Mg8B5N10I in Imma, iodine vacancy (VI) | r2SCAN with HSE06 band edges | unpaired electron number in the q = +1 state 0.00 | unpaired electron number in the q = 0 state 1 | unpaired electron number in the q = -1 state 0.00